## alpha-Al2O3 (space group R-3c), pair made of a Ga dopant on an Al site and a C dopant on an O site, charge 0, spin 1, about C1 symmetry, nucleus: O with 4 Al at 1.86 to 2.06 Å, 2.6 Å from the atom with the most spin
PBEsol on HSE06 geometries results
isotropic ¹⁷O hyperfine coupling a: -13.6 MHz
axial ¹⁷O hyperfine coupling b (A∥ = a + 2b): -5.53 MHz
quadrupole coupling eQVzz/h of ¹⁷O: 2.38 MHz
net spin on the atom (in its Voronoi cell): 0.069 electrons